Hf2SnS2Se4 in P3m1; vdW-DF-cx; calculated band gap: 0.42 eV
Cs2HgTe2 in I4/mmm; evGW0@r2SCAN; calculated band gap: 3.61 eV
Rh3Al in P63/mmc; HSE06; calculated band gap: 0.00 eV
TaGe2 in Fddd; optB88-vdW; calculated band gap: 0.00 eV; vs measured: TaGe2 (phase not stated): band gap 0 eV (metallic, no gap)